Calculated properties

* C_i at the asymmetric 64° GB (8 -9 1 12)/(3 2 -5 -18), hcp Ru, site ranked 9 of 106 from the most stable by a learned potential, 0.8 solute atoms per nm²: r²SCAN + Landauer transport (remark: this method missed its lab check on pure metals' clean boundaries) specific resistance added to the clean boundary's -0.009 fΩ m², specific resistance 0.683 fΩ m², mean electron reflection probability (incident from the (8 -9 1 12) grain) 53.2 %, mean electron reflection probability (incident from the (3 2 -5 -18) grain) 55.0 %, Landauer conductance per area 0.7925 ×10¹⁵ S/m²
* trimethyl(pyrrolidino)silane adsorbed on β-Si3N4(0001) with 6.0 NH2 and 6.0 NH per nm², coverage 0.67 per nm², intact: r²SCAN+rVV10 deformation energy of the surface 0.01 eV, deformation energy of the adsorbate 0.01 eV, interaction energy of the deformed adsorbate and surface -0.69 eV, nonlocal dispersion term of the adsorption energy -0.42 eV
* m-HfO2, substitutional copper impurity at the hafnium site (Cu_Hf), charge -1, spin 1, about C1 symmetry, nucleus: O with 1 Cu at 1.95 Å and 2 Hf at 2.05 to 2.06 Å, 1.95 Å from the atom with the most spin: DD-PBE0 on HSE06 geometries (remark: the ground state is unsure) isotropic ¹⁷O hyperfine coupling a -28.6 MHz, axial ¹⁷O hyperfine coupling b (A∥ = a + 2b) -24.5 MHz, quadrupole coupling eQVzz/h of ¹⁷O -5.80 MHz, net spin on the atom (in its Voronoi cell) 0.290 electrons
* B2 PdCu (Pm-3m): RPBE (remark: not checked against measurements) Fermi surface area summed over both spins 30.1 Å⁻², mean Fermi velocity 6.49 ×10⁵ m/s, density of states at the Fermi level 0.714 states/(eV atom)
* interstitial C atom at the 48.9° asymmetric Σ51 grain boundary (1 -4 0)/(-10 -2 7) of bcc Mo, site ranked 77 of 123 from the most stable by a learned potential, 0.81 solute atoms per nm²: GGA-PBEsol (remark: not checked against measurements) segregation energy from its most stable site in bulk Mo (negative if bound) -0.71 eV
* gaseous Mn2(CO)10, from the crystal with space group C2/c, 2 formula units per primitive cell: rev-vdW-DF2 dipole moment 0.00 D, lowest harmonic wavenumber 45 cm-1, mean Mn-C bond length 1.831 Å, mean Mn-Mn bond length 2.912 Å
* a-InGaZnO4 (6.9 OH/nm²), surface Zn atom (bonded to 3 O, and to I of the adsorbate; 0.8 Å below the adsorbate-free surface's top heavy atom) beside reacted SiH2I2 (split into SiH2 (on O), I (on Zn) and I (on In)), coverage 0.86 per nm²: r²SCAN ΔSCF on r²SCAN+rVV10 geometries (remark: its lab check passed, but had no case like this; one small patch, and a learned potential made the glass; the surface is metastable, as it has a lower form; other products may be lower) core-level Zn 2p3/2 binding-energy shift (relative to the substrate's own line) 0.51 eV, initial-state part of the Zn 2p3/2 shift (relative to the substrate's own line) 0.41 eV, final-state (screening) part of the Zn 2p3/2 shift (relative to the substrate's own line) 0.10 eV
* Au3In (No. 59), (010) top surface, current in that plane and perpendicular to [100], single crystal with fully diffuse surfaces, with the a axis shorter than b: r²SCAN + a Boltzmann size-effect model (remark: not checked against measurements; its bulk resistivity comes from a calculation that missed its lab check) thin-film resistivity at 295 K (5 nm thick) 23.1 μΩ cm, thin-film resistivity at 295 K (10 nm thick) 17.9 μΩ cm, thin-film resistivity at 295 K (20 nm thick) 15.1 μΩ cm